Simulation summary

Q: What does r2SCAN+rVV10 give for Ge20Si14Sb20Te46 glass (at.%) (remark: a learned potential made the glass)?
A: The high-frequency relative permittivity (ε∞) is 16.0 and the zero-frequency dielectric constant is 25.8.

Task: estimate the r2SCAN+rVV10 result for Ag5As37S58 glass (at.%) (remark: a learned potential made the glass).
Answer: high-frequency relative permittivity (ε∞) 7.55 and zero-frequency dielectric constant 12.5

Task: estimate the r2SCAN+rVV10 result for amorphous Hf71Al19Zr10 oxynitride with 26% N (remark: a learned potential made the glass).
Answer: high-frequency relative permittivity (ε∞) 4.95 and zero-frequency dielectric constant 20.1

Q: What does r2SCAN+rVV10 give for (BaO)0.4(HfO2)0.3(ZrO2)0.3 glass (remark: a learned potential made the glass)?
A: The high-frequency relative permittivity (ε∞) is 3.79 and the zero-frequency dielectric constant is 16.8.

Task: estimate the r2SCAN+rVV10 result for amorphous Zn-Sn-W-O (cation ratio Zn:Sn:W = 53:34:13) (remark: a learned potential made the glass).
Answer: high-frequency relative permittivity (ε∞) 4.12 and zero-frequency dielectric constant 14.5

Q: What does r2SCAN+rVV10 give for (In2O3)0.333(GeO2)0.4(SiO2)0.267 glass (remark: a learned potential made the glass)?
A: The high-frequency relative permittivity (ε∞) is 3.51 and the zero-frequency dielectric constant is 11.4.

Q: What does r2SCAN+rVV10 give for ZnO–SnO2 glass (75 mol% ZnO, 25 mol% SnO2) (remark: a learned potential made the glass)?
A: The high-frequency relative permittivity (ε∞) is 4.28 and the zero-frequency dielectric constant is 13.2.

Q: What does r2SCAN+rVV10 give for amorphous Si81B19 oxynitride with 6% N (remark: a learned potential made the glass)?
A: The high-frequency relative permittivity (ε∞) is 2.20 and the zero-frequency dielectric constant is 3.84.

Task: estimate the r2SCAN+rVV10 result for (B2O3)0.333(SiO2)0.667 glass (remark: a learned potential made the glass; the cells have voids).
Answer: high-frequency relative permittivity (ε∞) 2.11 and zero-frequency dielectric constant 3.53

Task: estimate the r2SCAN+rVV10 result for SiO2–TiO2 glass (93 mol% SiO2, 7 mol% TiO2) (remark: a learned potential made the glass; the cells have voids).
Answer: high-frequency relative permittivity (ε∞) 2.20 and zero-frequency dielectric constant 4.06

Q: What does r2SCAN+rVV10 give for Hf0.53Zr0.26Al0.13Ba0.08O1.17N0.46 glass (remark: a learned potential made the glass)?
A: The high-frequency relative permittivity (ε∞) is 4.94 and the zero-frequency dielectric constant is 19.3.

Q: What does r2SCAN+rVV10 give for amorphous Ge32Se43S25 (remark: a learned potential made the glass)?
A: The high-frequency relative permittivity (ε∞) is 5.43 and the zero-frequency dielectric constant is 7.56.